At the r²SCAN level, Ag replacing Pt (12-fold site) in tetragonal Sc₂Pt₃CuSi₄ [No. 115] (1 in 12) shows an average DOS within approximately ±0.4 eV of the Fermi level of 0.401 states/eV per atom.
At the HSE level, the neutral N interstitial in trigonal Y₃PdAuAgIn₃ [No. 143] (27-atom cell) shows an average DOS within approximately ±0.4 eV of the Fermi level of 0.336 states/eV per atom.
According to r²SCAN, a neutral In-on-Sn antisite (4-fold site) in La2Rh4InSn3 [P-4m2] (30-atom cell) has an average DOS within approximately ±0.4 eV of the Fermi level of 0.695 states/eV per atom.
At the HISS level, the neutral H interstitial in hexagonal BaCo₂Ga₉ [No. 191] (24-atom cell) shows an average DOS within approximately ±0.4 eV of the Fermi level of 0.110 states/eV per atom.
At the GGA-PBEsol level, Zr replacing Ca (8-fold site) in triclinic Ca₃RhZn₃ [No. 2] (1 in 12) shows an average DOS within approximately ±0.4 eV of the Fermi level of 0.615 states/eV per atom.
At the HSE level, a neutral Si vacancy (next to 1 Pd, 6 Ru and 2 Zr) in Zr2Ru3PdSi3 [Amm2] (36-atom cell) shows an average DOS within approximately ±0.4 eV of the Fermi level of 0.369 states/eV per atom.
According to BEEF-vdW, Pb replacing Al (next to 7 Al, 3 Ir and 1 Ti) in orthorhombic TiIr₂Al₈ [No. 71] (2.5% Pb) (remark: doubtful: the average over energy may be far from the value at the Fermi level itself, and can even change the other way) has an average DOS within approximately ±0.4 eV of the Fermi level of 0.335 states/eV per atom.
According to N12, a neutral Mn-site vacancy (site 1 of 3) in orthorhombic Nb₆Mn₅Ru [No. 71] (24-atom cell) has an average DOS within approximately ±0.4 eV of the Fermi level of 0.592 states/eV per atom.
According to GGA-PBEsol, Pt replacing Pd in cubic Pd₃In₇ [No. 229] (1 in 12) has an average DOS within approximately ±0.4 eV of the Fermi level of 0.227 states/eV per atom.
At the optPBE-vdW level, orthorhombic ordered CaLaAg₄Si₃.₅Ge₀.₅ [No. 74] (far pair) shows an average DOS within approximately ±0.4 eV of the Fermi level of 0.289 states/eV per atom.
At the BEEF-vdW level, orthorhombic Sr₂CuO₃ [No. 71] shows an average DOS within approximately ±0.4 eV of the Fermi level of 0.130 states/eV per atom.
At the HSE level, the neutral S self-interstitial in trigonal Nb₂CuCS₂ [No. 156] (24-atom cell) shows an average DOS within approximately ±0.4 eV of the Fermi level of 0.184 states/eV per atom.
According to optB88-vdW, a neutral La-on-Ca antisite in monoclinic CaMg₅La₂ [No. 12] (32-atom cell) has an average DOS within approximately ±0.4 eV of the Fermi level of 0.810 states/eV per atom.
At the DFT-LDA level, Au replacing Ni (5-fold site) in tetragonal YNi₃Si₃ [No. 139] (1 in 12) shows an average DOS within approximately ±0.4 eV of the Fermi level of 0.379 states/eV per atom.
At the r²SCAN level, monoclinic Ti₅Co₆Ni [No. 12] shows an average DOS within approximately ±0.4 eV of the Fermi level of 0.732 states/eV per atom.
According to HSEsol, monoclinic HfTa₇C₈ [No. 10] has an average DOS within approximately ±0.4 eV of the Fermi level of 0.253 states/eV per atom.
According to GGA-PBEsol, cubic In₃S₄ [No. 227] has an average DOS within approximately ±0.4 eV of the Fermi level of 0.327 states/eV per atom.
At the TASK level, a neutral Mo-site vacancy (site 1 of 3) in rhombohedral WMo₅N₆ [No. 155] (48-atom cell) shows an average DOS within approximately ±0.4 eV of the Fermi level of 0.466 states/eV per atom.
At the BEEF-vdW level, orthorhombic Nb₃Ag₂ [No. 69] shows an average DOS within approximately ±0.4 eV of the Fermi level of 0.693 states/eV per atom.
At the HSE03 level, tetragonal PtRh₂S₄ [No. 141] (remark: doubtful: it relaxed to a cell whose proportions differ from the given one's by over 8%) shows an average DOS within approximately ±0.4 eV of the Fermi level of 0.209 states/eV per atom.
At the r²SCAN level, a neutral Si-on-Pd antisite in Ti2PdSi2 [P4/mbm] (30-atom cell) shows an average DOS within approximately ±0.4 eV of the Fermi level of 0.573 states/eV per atom.
At the r²SCAN level, Pb replacing Ga (next to 6 Ga and 6 Ta) in trigonal Ta₃MoGa₂C₂ [No. 156] (1 in 8) shows an average DOS within approximately ±0.4 eV of the Fermi level of 0.410 states/eV per atom.
According to r²SCAN, monoclinic Ta₂CS₂ [No. 12] has an average DOS within approximately ±0.4 eV of the Fermi level of 0.241 states/eV per atom.
At the r2SCAN+rVV10 level, monoclinic SrCa₂LaIr [No. 10] shows an average DOS within approximately ±0.4 eV of the Fermi level of 0.696 states/eV per atom.
According to DFT-LDA, Zn replacing In (site 3 of 5) in triclinic In₅AlN₅As [No. 1] (1 in 10) has an average DOS within approximately ±0.4 eV of the Fermi level of 0.054 states/eV per atom.
At the GGA-PBEsol level, Ti substituting for Nb in NbRu2Ni [P4/mmm] (1 in 8) shows an average DOS within approximately ±0.4 eV of the Fermi level of 0.851 states/eV per atom.
At the HSE level, monoclinic CoCrP₂ [No. 11] shows an average DOS within approximately ±0.4 eV of the Fermi level of 0.360 states/eV per atom, a Voigt–Reuss–Hill shear modulus of 135.6 GPa, an aggregate Young's modulus Y (VRH) of 338.2 GPa and a ν (Hill average) of 0.247.
According to r²SCAN, Zr substituting for Ca in Ca2RuZn3 [R-3m] (1 in 8) has an average DOS within approximately ±0.4 eV of the Fermi level of 0.510 states/eV per atom.
At the r2SCAN+SOC level, Pb replacing Si in tetragonal ScAl₂Si [No. 119] (11.1% Pb) shows an average DOS within approximately ±0.4 eV of the Fermi level of 0.343 states/eV per atom.
According to r2SCAN+SOC, Ge substituting for Si (site 1 of 2) in CaLaAgSi3 [Fmmm] (1 in 12) has an average DOS within approximately ±0.4 eV of the Fermi level of 0.348 states/eV per atom.
According to HSE12s, a neutral Ru-site vacancy in orthorhombic RuFeIr₄ [No. 47] (36-atom cell) has an average DOS within approximately ±0.4 eV of the Fermi level of 0.666 states/eV per atom, a spin polarisation near the Fermi level of -6.88 %, a cell spin magnetic moment of 20.33 Bohr magnetons and a maximum local spin moment of 3.763 Bohr magnetons.
According to HSEsol, the neutral C interstitial in monoclinic Co₃Ni₄Cu [No. 10] (32-atom cell) has an average DOS within approximately ±0.4 eV of the Fermi level of 0.246 states/eV per atom, a spin polarisation near the Fermi level of -22.67 %, a cell spin magnetic moment of 35.44 Bohr magnetons and a maximum local spin moment of 2.160 Bohr magnetons.